First-principles data

reaction Ni(Me-amd)2* → Ni(CH3NC(CH3)NCH2)(Me-amd)* + H* on Ni-terminated δ-Ni2Si(100) (axes b < a < c), Me-amd: N,N'-dimethylacetamidinate; optB88-vdW//rev-vdW-DF2 (remark: the same calculation in rev-vdW-DF2 missed its lab check); activation barrier relative to the adsorbed reactant 0.86 eV; transition-state energy referenced to the vapor-phase reactant -3.53 eV
gas-phase reaction Mo(cyclo[CH2CHCHCHCHCHCH])(CO)2 + cyclo[NHSiH2NHSiH2] → MoH(cyclo[CH2CHCHCHCHCHCH])(cyclo[NSiH2NHSiH2])(CO)2, second reactant: a molecular model of a silazane ring of two Si; surface modeled: silicon nitride; ωB97M-V//ωB97X-D3(BJ) (remark: not checked against measurements; a structure keeps a stray imaginary mode); ΔH of reaction at 298 K -57.2 kJ/mol; reaction free energy ΔG at 100 °C and 1 bar 6.9 kJ/mol; reaction free energy ΔG at 200 °C and 1 bar 25.2 kJ/mol; reaction free energy ΔG at 300 °C and 1 bar 43.5 kJ/mol; reaction free energy ΔG at 400 °C and 1 bar 61.8 kJ/mol
C7H5O2⁻ binding to [Cu(H2O)4]⁺ in water to give [Cu(C7H5O2)(H2O)] with release of 3 H2O, ligand, in any protonation state: benzoate; PBE0-D3(BJ)/SMD//B3LYP-D4 with 12 explicit outer waters (remark: the same calculation in ωB97M-V/SMD missed its lab check; the method's mean absolute error on like measurements is 2.2 log units); base-10 logarithm of the binding constant K at 25 °C 2.5
GeH3 + GeH3 dissociation channel of the isolated Ge2H6 molecule; r2SCAN-D4//ωB97X-D3(BJ) (remark: not checked against measurements); energy required to break the bond at T = 0 K 2.83 eV
alpha-quartz SiO2 (space group P3_221), nearest-neighbor H_i–O_i pair, lowest-energy configuration for each charge state; HSEsol (remark: not checked against measurements); lowest principal value of the elastic dipole tensor for q = -1, EF = E_VBM (positive = expansive) 0.6 eV; second-largest principal value of the elastic dipole tensor Pij at q = -1 with the Fermi level at the valence band edge (positive sign for expansion) 5.5 eV; largest principal value of the elastic dipole tensor in charge state -1 with the Fermi level at the VBM (positive for lattice expansion) 7.1 eV
amorphous In-Ga-Zn oxide (In:Ga:Zn = 5:1:6), In atom (with a share of the trapped electrons; neighbours O at 2.06, 2.25 and 2.33 Å; nearest metal In at 2.88 Å; 3.65 Å from the defect) at interstitial H (charge -1; as a hydroxyl; nearest metals Zn at 2.4 Å, Zn at 2.5 Å, In at 2.7 Å, Zn at 2.9 Å and Zn at 3.3 Å); HSE06 ΔSCF on r2SCAN geometries (remark: not checked against measurements; a learned potential made the glass; it may ionize in a larger cell; metals trap two of the electrons, and in HSE06 such forms are almost never as stable as charge +1; without the cell's charged background, about 0.2 eV higher per unit of positive charge); In 3d XPS binding energy shift vs. the mean over In atoms in the defect-free film -0.46 eV
NF3 on clean amorphous InGaZnO4, not dissociated, surface concentration 0.86E14 cm-2; r2SCAN+rVV10 (remark: one small patch, and a learned potential made the glass; at best metastable, as a reacted form is lower in r2SCAN+rVV10); surface distortion energy 0.02 eV; distortion energy of the adsorbate, E_dist,ads 0.03 eV; interaction energy of the deformed adsorbate and surface -0.55 eV; non-local van der Waals contribution to the adsorption energy -0.19 eV; change in zero-point energy upon adsorption 0.03 eV; highest harmonic vibrational frequency of the adsorbate 1079 1/cm
aqueous cleavage of the Si-O bond of Si(OH)-O at a corner of the cube Si8O12, whose other corners bear H (a cluster model of SiO2) by HF with H3O⁺, 3 extra explicit H2O, [preassociated etchant] = 1 M, associative mechanism; ωB97M-V/C-PCM//B3LYP-D4 (remark: this method missed its lab check; the change with temperature is unreliable); log10 of the Eyring rate constant per bond (s⁻¹) at 80 °C and 1 M preassociated etchant -2.7
TiN(111) slab with NH groups filling all the positions that would continue the N sublattice, reaction N-H* + MoO2Cl2 → N-MoO2Cl* + HCl, 0.93 nm² supercell; optB88-vdW//r2SCAN+rVV10 (remark: r2SCAN+rVV10 missed its lab check on barriers); apparent activation energy relative to the separated reactants 0.18 eV
gas-phase dissociative electron attachment e⁻ + Zr(OiPr)2 → Zr(OiPr) + OiPr⁻; ωB97M-V//ωB97X-D3(BJ) (remark: not checked against measurements; a ground state's spin is unsure; spin-contaminated); thermochemical threshold Eth(0 K) 3.22 eV
interstitial H near the interface of Si3N4 on the polar faces of GaN, 1.8 Å into the amorphous Si3N4 from interface 2, the N face, (000-1), of GaN against Si3N4, bonded to 1 N at charge +1, bonded to 1 Si at charge -1; DFT-r2SCAN (remark: one site in one model; a metastable level in HSE06; the H stays a proton, with its electrons on the stack's own atoms; its depth differs with its charge; the same calculation in HSE06 missed its lab check); ε(0/-1) − E_VBM, GaN 2.30 eV
the gas-phase reaction SiCl3(hmds) → SiCl3 + hmds, hmds: bis(trimethylsilyl)amido; a collision-limit estimate on CCSD(T)//PBE0-D3(BJ) (remark: not checked against measurements); common logarithm of an upper bound on the high-pressure-limit rate constant in s⁻¹ at 200 °C -31.1; common logarithm of an upper bound on the high-pressure-limit rate constant in s⁻¹ at 300 °C -22.0; common logarithm of an upper bound on the high-pressure-limit rate constant in s⁻¹ at 400 °C -15.5
reaction Ru(C6H6)(chd)* → Ru(cyclo[CH2CHCHCHCHCH])(C6H6)* + H* on Ru/Si-terminated CsCl-type RuSi(110), chd: 1,3-cyclohexadiene; RPBE//rev-vdW-DF2 (remark: the top lies below the separated reactants or products); transition-state energy referenced to the vapor-phase reactant 0.90 eV
a-In–Ga–Zn–O with cation ratio In:Ga:Zn = 3:2:1, In atom (bonded to 6 O at 2.06 to 2.41 Å) (the higher in coupling of 2 such), sample 2, generated by quenching, no defect introduced; HSE06 on r2SCAN geometries (remark: such values missed their lab check, which had only other elements; a learned potential made the glass); C_Q(¹¹⁵In) 280 MHz
cubic CoAl (space group Pm-3m), suspended 0.46 nm diameter [110]-oriented nanowire, wire stoichiometry Al3Co3, 6 atoms in the 1D unit cell, temperature 300 K, axial current flow; RPBE on rescaled PBEsol geometries (remark: not checked against measurements; partly reconstructed from the ideal cut); ballistic conductance 2.03 G₀; ballistic conductance per unit cross-sectional area 0.897 ×10¹⁵ S/m²; ratio of ballistic conductance per cross-sectional area to that of the bulk 2.14; conductivity relative to bulk at the same constant relaxation time 2.63; ratio of majority-spin to total ballistic conductance 75 %
the aqueous conversion of [Zr(C2H3O2)2(OH)2(H2O)] (pentagonal bipyramidal, singlet, ligand bound by 4 carboxyl O) to [Zr(C2H3O2)2(OH)2(H2O)2] (octahedral, singlet, ligand bound by 2 carboxyl O), balanced by liquid water; ligand, in any protonation state: acetate; ωB97M-V/SMD//B3LYP-D4 with 12 explicit outer waters and a learned potential's vibrations (remark: not checked against measurements; unsure by about 10 kJ/mol); standard free energy change ΔG° at 25 °C 1.0 kJ/mol
tetragonal WSi2 (space group I4/mmm), Ti_W center; DFT-PBEsol (remark: not checked against measurements); formation energy above that of the most favorable Ti site, at the W-rich extreme where the formation energy of a native defect falls to zero 2.33 eV; formation energy above that of the most favorable Ti site, at the Si-rich extreme where the formation energy of a native defect falls to zero 0.00 eV; formation energy above that of the most favorable Ti site, for chemical potentials at the middle of their allowed range 0.00 eV
AlAs, Sn_As center, charge state -1, free-carrier scattering neglected, defect concentration 1 × 10²⁰ cm⁻³; PBEsol (partly with r2SCAN force constants) + T-matrix and Boltzmann transport (remark: the same calculation in r2SCAN missed its lab check on dopants that give free carriers; the defect's scattering is probably a little low); mode-averaged phonon-defect scattering rate at ν = 0.5 THz 0.018 ns⁻¹; mode-averaged phonon-defect scattering rate at ν = 1 THz 0.43 ns⁻¹; mode-averaged phonon-defect scattering rate at ν = 1.5 THz 6.1 ns⁻¹; mode-averaged phonon-defect scattering rate at ν = 2 THz 110 ns⁻¹; mode-averaged phonon-defect scattering rate at ν = 3 THz 61 ns⁻¹; mode-averaged phonon-defect scattering rate at ν = 4 THz 52 ns⁻¹
α-Al2O3 (space group R-3c), N_O center, charge state -1, free-carrier scattering neglected, defect concentration 1 × 10²⁰ cm⁻³, directionally averaged; r2SCAN + T-matrix and Boltzmann transport (remark: this method missed its lab check on dopants that give free carriers; the defect's scattering is probably a little low); lattice thermal conductivity reduction at room temperature 3.6 %; additional thermal resistivity at room temperature 0.95 m K/kW
first transition state in the aqueous oxidation of the Si-Si bond of Si(OH)3-SiH3 (a cluster model of silicon) by H2O2 with HCl, 3 further explicit waters, etchant at 1 mol/L, its parts already together, multistep oxidation; at this point: Si-O forms; ωB97M-V/SMD//B3LYP-D4; Si(central)–Si(leaving) Wiberg index 0.91; IAO net charge q(Si) of the central atom 1.50 e; partial charge on the leaving silicon from intrinsic atomic orbital analysis 0.32 e; Wiberg bond index of the forming Si–O bond 0.22
Rh(100) with one Rh atom 3.7 Å below the surface replaced by W; RPBE on rescaled rev-vdW-DF2 geometries (remark: the same calculation in rev-vdW-DF2 missed its lab check on pure metals); energy to replace one rhodium atom with tungsten using the elemental solids as reservoirs -0.85 eV
reaction Mo(N(CH3)2)4(NH3)* → Mo(HN(CH3)2)(N(CH3)2)3(NH2)* on Mo/N-terminated β-Mo2N(001); rev-vdW-DF2 (remark: this method puts whole depositions too far uphill); surface reaction energy ΔE, each adsorbate in its own cell -1.16 eV
Be-alloyed rock-salt MgO containing 2 Be in place of Mg per 16 formula units, one quasi-random cell, (001) film at -1% biaxial strain, space group P1, pseudocubic axes a ≤ b, single domain at 0 K and fixed strain; r2SCAN+rVV10 with PBEsol's Born charges and ε∞ (remark: not checked against measurements; r2SCAN+rVV10 missed a lab check of how strain shifts anatase's soft mode; r2SCAN+rVV10 misses the rise in permittivity seen in real (Be,Mg)O films); induced OOP polarization at 1 MV/cm (dielectrically softer sense) 0.82 μC/cm²; out-of-plane energy storage density at 1 MV/cm (softer polarity) 0.41 J/cm³
B1 LuS, r2SCAN lattice parameters and atomic positions; r2SCAN + spin-orbit coupling + Boltzmann transport with a constant mean free path (remark: the same calculation in r2SCAN missed its lab check); ordinary Hall coefficient R0 in the weak-field limit at 295 K (negative for electron-like carriers) -1.84 ×10⁻¹⁰ m³/C